DFT results

V2CO2 (I-4m2), sheet, 3 layers by PBE+D3(BJ) -> DOS near E_F (about ±0.2 eV) 0.767 states/eV per atom, spin polarisation of the electronic states near the Fermi level 47.65 %, maximum local spin moment 0.418 μB
(0001)-oriented TaGeSi surface (P3₂12), 13.4 Å thick film by r2SCAN meta-GGA -> DOS near E_F (about ±0.2 eV) 0.597 states/eV per atom
Hg₂PBr (R3m), isolated sheet, 3-layer by DFT-LDA -> DOS near E_F (about ±0.2 eV) 0.136 states/eV per atom
(010)-oriented TiVSi₄ surface (Amm2), 6.9 Å thick film by DFT (PBEsol) -> DOS near E_F (about ±0.2 eV) 0.533 states/eV per atom
NbWSe₄ (C2/m), isolated sheet, 2-layer by r2SCAN meta-GGA -> DOS near E_F (about ±0.2 eV) 0.492 states/eV per atom
(110)-oriented D03 Fe₃Al surface, 4.0 Å thick film by DFT (PBEsol) -> DOS near E_F (about ±0.2 eV) 0.808 states/eV per atom, spin polarisation of the electronic states near the Fermi level -5.97 %, maximum local spin moment 2.297 μB
PdNi2 (I4/mmm), (101) surface, 5.2 Å film by DFT (PBE) -> DOS near E_F (about ±0.2 eV) 1.864 states/eV per atom, spin polarisation of the electronic states near the Fermi level -81.90 %, maximum local spin moment 0.836 μB
(10-10)-oriented MoN surface (P6₃/mmc), 4.9 Å thick film by r2SCAN+rVV10 -> DOS near E_F (about ±0.2 eV) 0.455 states/eV per atom
NiTe (R-3m) by PBE+D3(BJ) -> DOS near E_F (about ±0.2 eV) 0.650 states/eV per atom, mean Fermi speed 5.294 10⁵ m/s
SbTaSe₄ (Cm), isolated sheet, layer number N = 1 by r2SCAN meta-GGA -> DOS near E_F (about ±0.2 eV) 0.278 states/eV per atom
(010)-oriented Pt₂GeSi surface (P2₁/m), 5.5 Å thick film by DFT (PBEsol) -> DOS near E_F (about ±0.2 eV) 0.463 states/eV per atom
(110)-oriented Pd surface, 11.0 Å thick film by DFT (PBEsol) -> DOS near E_F (about ±0.2 eV) 2.180 states/eV per atom